r2SCAN gives Mg5InGa2 [Imm2] an average Bader volume of Mg of 8.9 Å³, an average Bader volume of In of 47.9 Å³ and an average Bader volume of Ga of 35.9 Å³.

r2SCAN predicts that Sr2Pd3InGe4 [P-4m2] has an In quadrupolar coupling constant CQ (absolute value) of 92.3 MHz and a maximum indium nuclear quadrupole resonance (NQR) frequency of 15.4 MHz.

r2SCAN predicts that ZrRuPtIn [I-4m2] has a number of electrons in occupied 4d states per Zr atom of 2.9, a DOS-weighted average of E − EF over occupied Zr 4d states of -2.99 eV, a number of electrons in occupied 4d states per Ru atom of 7.5, a DOS-weighted average of E − EF over occupied Ru 4d states of -2.00 eV, a number of electrons in occupied 5d states per Pt atom of 8.9 and a DOS-weighted average of E − EF over occupied Pt 5d states of -4.02 eV.

r2SCAN+rVV10 predicts that NaHgSb [P63mc] has a dNN(Hg–Sb) of 2.89 Å and a dNN(Na–Hg) of 3.10 Å.